formula	symmetry	system	theory	remark	result
ZrGeO4	Cmmm	+1.5% biaxial strain in the (001) plane, other dimensions held	WC	-	calculated smallest direct gap 1.285 eV
Cu2Al2SeSTe2	C2	+1.5% uniaxial strain along [010]	DFT-PBEsol	-	energy relative to the unstrained cell 0.758 meV/atom; uniaxial stress, positive in tension 0.715 GPa
RbK2ReO4	I-4	-	hybrid DFT (HSE06)	-	volume 19.9 Å³/atom
La2AgIn3	P3m1	at 1.5 GPa	DFT (r2SCAN)	-	volume 27.2 Å³/atom
HfPdCuIn	F-43m	-	WC	-	calculated band gap 0.00 eV
CsRbI2	P4/mmm	-	DFT-PBEsol	-	mean electron effective mass 0.27 m_e
MgCdSe2	R3m	-3.6% uniaxial strain along [0001]	DFT-PBEsol	-	energy relative to the unstrained cell 6.083 meV/atom; uniaxial stress, positive in tension -1.898 GPa
CaInN	P4/nmm	-	DFT-PBEsol	without LO-TO splitting	highest zone-center phonon frequency 631 cm-1
Sb2O2Se	P21/m	-	r²SCAN+D3(BJ)	-	highest zone-centre vibration of the computed cell 640.1 cm⁻¹
Ba2Y2O5	C2/m	-4.5% uniaxial strain along [100]	hybrid DFT (HSE06)	-	calculated smallest direct gap 4.312 eV
MnS2	R-3m	-	optB86b-vdW	-	net magnetic moment 0.93 μB/atom
CrPdFeNi3	R3m	-	AM05	not the ground state; doubtful: it includes the strain energy of another functional's geometry	formation energy 0.16 eV/atom
Sc2SnN3	Immm	-	DFT-PBEsol	-	density of states within about 0.2 eV of the Fermi level 0.255 states/eV per atom; shear modulus (Hill average) 91.86 GPa; Young's modulus (Hill average) 232.3 GPa; Poisson's ratio (Hill average) 0.265; longitudinal speed of sound in a polycrystal 7.064 km/s; transverse speed of sound in a polycrystal 3.997 km/s
D019 Fe3Ga	-	-0.8% biaxial strain in the (10-10) plane	hybrid DFT (HSE06)	-	calculated band gap 0.00 eV
AgInGa4TeS3Se4	Cm	-	r²SCAN+D4	-	mean electron effective mass 0.18 m_e
Sc2Cl2I3Br	P1	-	PET-MAD-S 1.6+D3(BJ) (machine-learned potential)	-	bulk modulus 12 GPa
Zn3Ga3Te2SeI3	P31m	-	HSE06+D3	-	density 5.032 g/cm³; mean distance to the nearest neighbour 2.544 Å; lattice constant a 6.971 Å; lattice constant c 8.784 Å; mean distance from the Zn site to its first shell of neighbours 2.399 Å
In4BAs2PSb2	Cm	-1.6% biaxial strain in the (001) plane	DFT (LDA)	-	volume 25.3 Å³/atom
Sc2Se2Te	Immm	-	PET-OMAD-S+D3(BJ) (machine-learned potential)	-	bulk modulus 49 GPa
Al5N2PSbAs	Cm	-	DFT-PBEsol	-	bulk modulus 85 GPa
SeS2	C2	+1% uniaxial strain along [010]	HSE06+D3(BJ)	-	calculated band gap 2.36 eV
NbZrGe2As2	P4mm	-	OFR2	-	volume 17.6 Å³/atom
K2BeGeTe4	I-4	+1% biaxial strain in the (001) plane	DFT (r2SCAN)	-	static dielectric constant 12.4
Ca6HfSe2S6	Fm-3m	-	DFT (LDA)	-	calculated band gap 1.91 eV